Computed values

- am-Al2O3 with a surface OH concentration of 7.2 per nm², surface Al atom (bonded to 5 O, and to F of the adsorbate; 1.9 Å below the adsorbate-free surface's top heavy atom) beside intact adsorbed XeF2, coverage 0.90 per nm²: PBEsol ΔSCF on r²SCAN+rVV10 geometries (remark: its lab check passed, but had no case like this; one small patch, and a learned potential made the glass; the surface is metastable, as it has a lower form; its calibration, in a metal, may not carry over; at best metastable, as a reacted form is lower) Al 2p3/2 BE (vs. E_vac of the adsorbate-free surface, one-point calibration to experiment) 79.77 eV
- bare, unpassivated (110) RuAl, surface Al atom (bonded to 6 Ru and 3 Al, and to N, C and Co of the adsorbate; 0.2 Å below the adsorbate-free surface's top heavy atom) beside intact adsorbed Co(CO)3(NO), coverage 1.00 per nm²: r²SCAN ΔSCF on r²SCAN+rVV10 geometries (remark: its lab check passed, but had no case like this; its calibration, in a metal, may not carry over; at best metastable, as a reacted form is lower) binding energy E_b of the aluminum 2p3/2 level with respect to the Fermi energy after calibration to one experimental line 72.41 eV
- β-Si3N4 (0001) facet functionalized with NH2 at 6.0/nm² and NH at 6.0/nm², Al atom (in C4H10AlO; bonded to O and C, and to 3 N of the surface) of the adsorbed product of the step N-H* + AlMe2(OiPr) → N-AlMe(OiPr)* + CH4, coverage 0.67 per nm²: r²SCAN ΔSCF on r²SCAN+rVV10 geometries (remark: its lab check passed, but had no case like this; its calibration, in a metal, may not carry over; the product may have lower forms) Al 2p3/2 BE (vs. E_vac of the adsorbate-free surface, one-point calibration to experiment) 77.26 eV
- AlN(10-10) with one OH adsorbed at each top-layer Al site and one H at each top-layer N site, surface Al atom (bonded to 4 N; 2.6 Å below the surface's top heavy atom; one of 6 alike): HSE06 ΔSCF on r²SCAN+rVV10 geometries (remark: its lab check passed, but had no case like this; the surface is metastable, as it has a lower form; its calibration, in a metal, may not carry over) Al 2p3/2 binding energy (referenced to the vacuum level, calibrated to one measured line) 78.50 eV
- bare, unpassivated (110) NiAl, surface Al atom (bonded to 6 Ni and 2 Al, and to N of the adsorbate; 0.2 Å above the adsorbate-free surface's top heavy atom) beside intact adsorbed HNMe2, coverage 1.08 per nm²: RPBE ΔSCF on r²SCAN+rVV10 geometries (remark: its lab check passed, but had no case like this; its calibration, in a metal, may not carry over) binding energy E_b of the aluminum 2p3/2 level with respect to the Fermi energy after calibration to one experimental line 72.78 eV